Simulation summary

r2SCAN+rVV10 predicts that the band of the C-H stretch of CH2 bonded to C and N (the lower in wavenumber of 2 such; one mode per cell) at the reacting site after the step O-H* + O-Hf(NEtMe)3* → (O)2Hf(NEtMe)2* + HNEtMe (earlier: Hf(NEtMe)4 binds at O-H and loses NEtMe as HNEtMe) on amorphous SiO2 with 4.1 OH per nm² (1.5 nm² cell) (remark: one small patch, and a learned potential made the glass; the product may have lower forms) has a mean bond distance of the stretching bonds of 1.101 Å and a Cartesian harmonic force constant k coupling the two atoms along their bond of 27.3 eV/Å².